Simulation summary

* monoclinic HfO₂, Hᵢ-Nb(Hf), charge +1, C1 symmetry, local vibrational mode: the highest of 2, mainly a stretch of O-H: DFT (r2SCAN) change in harmonic wavenumber upon deuteration at the defect's H site -940.3 1/cm, ratio of harmonic wavenumbers before and after replacing the H atom in the defect with deuterium 1.375, ¹⁶O → ¹⁸O isotope shift of the harmonic frequency for an O atom 0.98 Å from the defect H atom -10.9 1/cm
* alpha-quartz SiO₂, Naᵢ-C(Si), charge 0, C1 symmetry, local vibrational mode: the 2nd highest of 2, in a phonon gap: DFT (r2SCAN) (remark: its lab check passed, but had no case like this; may lie within the host's longitudinal optical band) harmonic vibrational frequency shift on substituting ¹³C for the defect's ¹²C -7.4 1/cm, ¹⁶O → ¹⁸O isotope shift of the harmonic frequency for an O atom 1.39 Å from the defect C atom -7.9 1/cm
* GaN, Hᵢ-Be(Ga), charge 0, C3v symmetry, local vibrational mode: the 2nd highest of 5, shared by the defect's H and Be, 2-fold degenerate: DFT (r2SCAN) change in harmonic wavenumber upon deuteration at the defect's H site -34.0 1/cm, ratio of harmonic wavenumbers before and after replacing the H atom in the defect with deuterium 1.043
* corundum (Al₂O₃), Oᵢ-Oᵢ, charge 0, C2 symmetry, local vibrational mode: the 3rd highest of 4 found about its light atoms, mostly of atoms other than the defect's O and O: DFT (r2SCAN) (remark: its lab check passed, but had no case like this; the structure may be metastable in r2SCAN) Δω_harm (¹⁶O → ¹⁸O at both defect O atoms) -1.1 1/cm
* beta-Si₃N₄ (space group No. 176), Ge(Si)-C(Si), charge 0, Cs symmetry, local vibrational mode: the 2nd highest of 4, in a phonon gap: DFT (r2SCAN) (remark: its lab check passed, but had no case like this) harmonic vibrational frequency shift on substituting ¹³C for the defect's ¹²C -6.8 1/cm
* Si, Hᵢ-Bi(Si), charge 0, C3v symmetry, local vibrational mode: the highest of 2, mainly a stretch of Si-H: DFT (r2SCAN) change in harmonic wavenumber upon deuteration at the defect's H site -519.9 1/cm, ratio of harmonic wavenumbers before and after replacing the H atom in the defect with deuterium 1.396, change in harmonic wavenumber when one silicon-28 atom 1.54 Å from the defect's hydrogen is replaced by silicon-30 -1.6 1/cm
* 4H-SiC (space group P63mc), P on C's site next to interstitial H, 4H polytype, charge 0, Cs symmetry, local vibrational mode: the 3rd highest of 3: DFT (r2SCAN) change in harmonic wavenumber upon deuteration at the defect's H site -341.9 1/cm, ratio of harmonic wavenumbers before and after replacing the H atom in the defect with deuterium 1.343
* monoclinic ZrO2 (space group P21/c), Nb on Zr's site next to Si on Zr's site, charge -1, C1 symmetry, local vibrational mode: the 2nd highest of 2, mainly a stretch of O-Si: DFT (r2SCAN) (remark: its lab check passed, but had no case like this) isotopic shift Δν in the harmonic approximation (³⁰Si relative to ²⁸Si at the Si atom of the defect) -7.3 1/cm, ¹⁶O → ¹⁸O isotope shift of the harmonic frequency for an O atom 1.65 Å from the defect Si atom -28.5 1/cm